DFT results

According to transition-state theory on HSE06-D3(BJ)//r2SCAN+rVV10 with a ωB97M-V cluster correction, the reaction N-H* + N-Mg(C5H5)* → (N)2Mg* + CpH (later ligand exchange; following N-H* + MgCp2 → N-Mg(C5H5)* + CpH; the grafted Mg is bonded to one N and two NH2 of the surface) on β-Si3N4(0001) with 6.0 NH2 and 6.0 NH per nm² (1.50 nm² cell) (remark: r2SCAN+rVV10 missed its lab check on barriers; the products lie above the transition state) has a log10 of the rate constant of crossing the barrier in s⁻¹ (100 °C) of -8.3, a log10 of the rate constant of crossing the barrier in s⁻¹ (200 °C) of -3.8, a log10 of the rate constant of crossing the barrier in s⁻¹ (300 °C) of -0.9 and a log10 of the rate constant of crossing the barrier in s⁻¹ (400 °C) of 1.2.
According to r2SCAN, dissolved Si in MoC [P-6m2] (rich limits set by the pure elements or spontaneous vacancies, ignoring other compounds) (remark: this method missed its lab check) has an equilibrium activation energy of diffusion by Mo vacancies, from its most stable site (Mo-rich) of 9.54 eV, an equilibrium activation energy of diffusion by C vacancies, from its most stable site (Mo-rich) of 4.06 eV, an equilibrium activation energy of diffusion by Mo vacancies, from its most stable site (C-rich) of 8.26 eV and an equilibrium activation energy of diffusion by C vacancies, from its most stable site (C-rich) of 4.49 eV.